Simulation summary

Formula & Space group & Method & Remark & Energy of mixing from WMoN2 and WAlN2 in the Cm structure [meV/atom] \\
\hline
tungsten aluminum molybdenum nitride W$_3$AlMo$_2$N$_6$ & Cm & GGA-PBE & doubtful: the cell and its end members may not have kept one structure & -3.899 \\